At the DD-PBE0 on HSE06 geometries level, a H–N defect pair (H_i–N_O) in o-HfO2 [Pca21, no. 29] (charge -1, spin 1/2, on the O site with 3 Hf at a mean 2.10 Å, about C1 symmetry, nucleus: O with 1 H at 2.00 Å and 4 Hf at 2.12 to 2.24 Å, 2.21 Å from the atom with the most spin) (remark: this charge is never the stable one; the electron may be partly the host's own; the sign means little, as η is near 1) shows a quadrupole coupling eQVzz/h of ¹⁷O of 1.08 MHz.